Zn6Ir3Mg2, (100) surface slab, thickness ≈ 9 Å, indices referred to the ordered cell
functional: HSE06 hybrid DFT
near-Fermi-level density of states (DOS, window half-width ≈ 0.2 eV): 0.366 states/eV per atom

PtRh2Ir (space group P4/mmm), (110) surface plane, 9.6 Å slab
functional: GGA-PBEsol
near-Fermi-level density of states (DOS, window half-width ≈ 0.2 eV): 1.402 states/eV per atom

Cu2Mg2Ca (space group Cmc21)
functional: GGA-PBEsol
remark: doubtful
near-Fermi-level density of states (DOS, window half-width ≈ 0.2 eV): 0.476 states/eV per atom

Sc3C (space group R-3m)
functional: optB88-vdW
near-Fermi-level density of states (DOS, window half-width ≈ 0.2 eV): 1.318 states/eV per atom
⟨v_F⟩: 1.464 10⁵ m/s

Sc2ZrCoCu2Al3 (space group Amm2), (010) surface, 11.3 Å film
functional: HSE06 hybrid DFT
near-Fermi-level density of states (DOS, window half-width ≈ 0.2 eV): 0.496 states/eV per atom

AlGa2Ca4 (space group R-3m), (10-11) surface plane, 4.4 Å slab
functional: v2-sregTM
near-Fermi-level density of states (DOS, window half-width ≈ 0.2 eV): 1.081 states/eV per atom

AlInAsSb (space group Pmmn)
functional: HISS
near-Fermi-level density of states (DOS, window half-width ≈ 0.2 eV): 0.319 states/eV per atom

Ru4VHf5 (space group P4/mmm)
functional: vdW-DF
remark: not the ground state; doubtful
near-Fermi-level density of states (DOS, window half-width ≈ 0.2 eV): 0.605 states/eV per atom

V6Ta7 (space group R-3m), (10-11) surface plane, 12.9 Å slab
functional: r²SCAN+rVV10
near-Fermi-level density of states (DOS, window half-width ≈ 0.2 eV): 1.055 states/eV per atom

In4CuAg2 (space group C2/m), (001) surface plane, 16.2 Å slab
functional: r2SCAN meta-GGA
near-Fermi-level density of states (DOS, window half-width ≈ 0.2 eV): 0.424 states/eV per atom

Y2TeS (space group R3m), (11-20) surface plane, 4.0 Å slab
functional: WC
near-Fermi-level density of states (DOS, window half-width ≈ 0.2 eV): 0.875 states/eV per atom

Pt4B (space group R-3m), (0001) surface plane, 21.0 Å slab
functional: GGA-PBEsol
near-Fermi-level density of states (DOS, window half-width ≈ 0.2 eV): 0.712 states/eV per atom

Au3Pd8, (100) surface slab, ~8 Å thick ({510} of the parent cubic lattice)
functional: OFR2
near-Fermi-level density of states (DOS, window half-width ≈ 0.2 eV): 1.501 states/eV per atom

In3Ag2 (space group C2/m), (100) surface plane, 9.0 Å slab
functional: HSEsol
near-Fermi-level density of states (DOS, window half-width ≈ 0.2 eV): 0.339 states/eV per atom

Ga2Mg2Ca2Sr (space group R-3m), (11-20) surface plane, 7.3 Å slab
functional: r²SCAN+SOC
near-Fermi-level density of states (DOS, window half-width ≈ 0.2 eV): 0.875 states/eV per atom

MnP-type tungsten phosphide, (010) surface plane, 8.1 Å slab
functional: r²SCAN+SOC
near-Fermi-level density of states (DOS, window half-width ≈ 0.2 eV): 0.568 states/eV per atom

TiNb (space group P4/nmm), (110) surface, 4.6 Å film
functional: r2SCAN meta-GGA
near-Fermi-level density of states (DOS, window half-width ≈ 0.2 eV): 1.319 states/eV per atom

Al5Pt4Rh (space group P4/m), (101) surface plane, 8.5 Å slab
functional: GGA-PBEsol
near-Fermi-level density of states (DOS, window half-width ≈ 0.2 eV): 0.397 states/eV per atom

Sc2SiSe (space group R-3m), (11-20) surface plane, 5.7 Å slab
functional: r2SCAN meta-GGA
near-Fermi-level density of states (DOS, window half-width ≈ 0.2 eV): 0.767 states/eV per atom

PtTa (space group Pmma), (001) surface plane, 10.0 Å slab
functional: r²SCAN+rVV10
near-Fermi-level density of states (DOS, window half-width ≈ 0.2 eV): 0.859 states/eV per atom

InTi2N (space group R-3m), (11-20) surface plane, 7.7 Å slab
functional: GGA-PBEsol
near-Fermi-level density of states (DOS, window half-width ≈ 0.2 eV): 0.633 states/eV per atom

NiPt2Ge4 (space group R-3m)
functional: r2SCAN meta-GGA
near-Fermi-level density of states (DOS, window half-width ≈ 0.2 eV): 0.349 states/eV per atom

PdCo4 (space group R-3m), (11-20) surface plane, 6.3 Å slab
functional: GGA-PBEsol
near-Fermi-level density of states (DOS, window half-width ≈ 0.2 eV): 1.102 states/eV per atom
spin polarisation near the Fermi level: -69.81 %
highest spin magnetic moment among all atomic sites: 1.946 μ_B

Ti2TaRu3 (space group Cmmm), (010) surface, 19.5 Å film
functional: r2SCAN meta-GGA
near-Fermi-level density of states (DOS, window half-width ≈ 0.2 eV): 0.519 states/eV per atom

Ba3Sr3Mg2 (space group Immm)
functional: HSE06 hybrid DFT
near-Fermi-level density of states (DOS, window half-width ≈ 0.2 eV): 0.926 states/eV per atom

Hf2MgC (space group R3m)
functional: HISS
near-Fermi-level density of states (DOS, window half-width ≈ 0.2 eV): 0.416 states/eV per atom
⟨v_F⟩: 5.151 10⁵ m/s

In3Pd2Ca2 (space group C2/m), (110) surface plane, 8.0 Å slab
functional: r2SCAN meta-GGA
remark: doubtful
near-Fermi-level density of states (DOS, window half-width ≈ 0.2 eV): 0.484 states/eV per atom

Ga2IrSc, (110) surface slab, ~8 Å thick, indexed on the ordered crystal's axes, outermost Sc replaced by Mg
functional: GGA-PBEsol
near-Fermi-level density of states (DOS, window half-width ≈ 0.2 eV): 0.401 states/eV per atom

Sr2Ni4GeSi (space group P-3m1)
functional: GAM
near-Fermi-level density of states (DOS, window half-width ≈ 0.2 eV): 0.682 states/eV per atom

CuRuCaSi2 (space group I-4m2)
functional: N12
near-Fermi-level density of states (DOS, window half-width ≈ 0.2 eV): 0.556 states/eV per atom

Mn4WNb5 (space group P4/mmm)
functional: GGA-PBEsol
near-Fermi-level density of states (DOS, window half-width ≈ 0.2 eV): 0.592 states/eV per atom

GaPdSc (space group Pnma), (001) surface plane, 15.0 Å slab
functional: GGA-PBEsol
near-Fermi-level density of states (DOS, window half-width ≈ 0.2 eV): 0.730 states/eV per atom